First-principles data

1. 4H-SiC, vacancy-B pair (v$_{\mathrm{Si}}$–B$_{\mathrm{Si}}$), on the hexagonal site of Si and the hexagonal site of Si, net spin 2 μB at charge -1 and 3 μB at charge -2, in a metastable form at charge -1: r²SCAN + one-dimensional multiphonon theory with HSE06 coupling (remark: may be a broken-symmetry spin state; the spin is unsure; the pair isn't bound at some charges; other routes probably dominate; such values missed their lab check badly, and real capture can be far faster) direct multiphonon electron capture cross-section at room temperature, charge state -1 1.5e-24 cm², direct MPE hole capture cross section at room temperature (initial charge -2) 1.7e-20 cm²